{"compound": "Sc4S", "space_group": "R-3m, rhombohedral", "system": "(10-11) surface plane, 11.7 Å film", "method": "r2SCAN+rVV10", "near-Fermi-level density of states (DOS, window half-width ≈ 0.2 eV) [states/eV per atom]": 1.064}
{"compound": "Zn2Hg3CdS6", "space_group": "Cm, monoclinic", "system": "neutral Vac_{Hg} (site 1 of 3), 36-atom cell, from the pure elements", "method": "SevenNet-0+D3(BJ) (machine-learned potential)", "E_f [eV]": 1.9}
{"compound": "Na4MoN2O2", "space_group": "P-1", "system": "F substituting for O (4-fold site), 1 in 8", "method": "DFT-LDA", "remark": "doubtful: it includes the strain energy of another functional's geometry", "substitution energy E_sub [eV]": 0.6}
{"compound": "Hf4CuZn", "space_group": "P4/mcc", "system": "neutral Hf-on-Cu antisite, 24-atom cell, from the pure elements", "method": "HSE", "remark": "doubtful: it includes the strain energy of another functional's geometry", "E_f [eV]": 1.1}
{"compound": "Ni4Ti3", "space_group": "R-3, rhombohedral", "system": "Rh_{Ti}, 1 in 12", "method": "HSE", "near-Fermi-level density of states (DOS, window half-width ≈ 0.4 eV) [states/eV per atom]": 0.480}
{"compound": "RhLiNa2H6", "space_group": "Fm-3m, cubic", "system": "Pb_{Li}, 1 in 4", "method": "GGA-PBEsol", "cell length a [Å]": 7.365, "doped-site bond distance d_avg, averaged over the 6 nearest neighbours [Å]": 2.117, "relative change in volume per atom [%]": 7.729}
{"compound": "HfScN2", "space_group": "R-3m, rhombohedral", "system": "(11-20) surface plane, 4.8 Å film", "method": "GGA-PBEsol", "surface energy per unit area [J/m^2]": 3.3}
{"compound": "InAlAs2", "space_group": "Amm2", "system": "neutral Al-on-As antisite (next to 1 Al, 1 As and 2 In), 48-atom cell, from the pure elements", "method": "MACE-MPA-0 (machine-learned potential)", "E_f [eV]": -0.2}
{"compound": "Cu2CdSiS4", "space_group": "I-42m", "system": "(100) surface, 10.8 Å film", "method": "HSE", "electron affinity [eV]": 4.7}
{"compound": "Ir3Sn4", "system": "(10-11) film, about 7 Å thick", "method": "HSE", "workfunction [eV]": 4.3}
{"compound": "BaAg2InSe4", "space_group": "I-42m", "system": "(100) surface, 3.6 Å film", "method": "HSE", "workfunction [eV]": 6.3}
{"compound": "Sn2BaCs2Te4", "space_group": "C2/m, monoclinic", "system": "neutral Vac_{Sn}, 27-atom cell, from the pure elements", "method": "r2SCAN+rVV10", "E_f [eV]": 2.0}